DFT results

With HSE06, we obtain for an Er substitutional on In (site 2 of 2) in Al4 As1 In2 N5 [No. 156] (substitution level 1/8) (remark: doubtful) a net spin magnetic moment per cell of 3 Bohr magnetons. With r2SCAN+D3(BJ)-ATM, we obtain for the neutral O interstitial (O(i)) in Ag5InF8 [#82] (supercell of 28 atoms) a net spin magnetic moment per cell of 2 Bohr magnetons and a highest spin moment of any atom of 0.858 Bohr magnetons. Calculations on Na at the Si position (Na(Si)) (site 6 of 7) in 21R-SiC (3.57% Na doping) with mTASK yield a net spin magnetic moment per cell of 1.008 Bohr magnetons and a highest spin moment of any atom of 0.292 Bohr magnetons. Calculations on a neutral P vacancy (V(P)) (site 3 of 4) in ordered Ga0.375Al0.625P0.5As0.5 [#160] (supercell of 48 atoms) with B3LYP (remark: doubtful) yield a net spin magnetic moment per cell of 0.500 Bohr magnetons and a highest spin moment of any atom of 0.055 Bohr magnetons. Calculations on Ag at the Hg position (Ag(Hg)) in ordered Hg0.5Zn0.5O [#122] (1 out of 8) with vdW-DF-C09 (remark: doubtful) yield a net spin magnetic moment per cell of 0.000 Bohr magnetons and a highest spin moment of any atom of 0.000 Bohr magnetons. Calculations on Zr at the In position (Zr(In)) in chalcopyrite AgInS2 [#122] (1 out of 8) with LDA (remark: doubtful) yield a net spin magnetic moment per cell of 0.185 Bohr magnetons and a highest spin moment of any atom of 0.124 Bohr magnetons. Calculations on Ir at the Ti position (Ir(Ti)) in rutile (TiO2) (1 out of 8) with PBEsol+SOC (remark: doubtful) yield a net spin magnetic moment per cell of 0.405 Bohr magnetons, a highest spin moment of any atom of 0.227 Bohr magnetons and a maximum absolute site-resolved orbital moment m_orb of 0.316 Bohr magnetons. Calculations on neutral Al on the Sb site (Al(Sb)) (site 5 of 7) in In2Ga3Al2Sb7 [#44] (supercell of 28 atoms) with r2SCAN (remark: doubtful) yield a net spin magnetic moment per cell of 0.296 Bohr magnetons and a highest spin moment of any atom of 0.048 Bohr magnetons.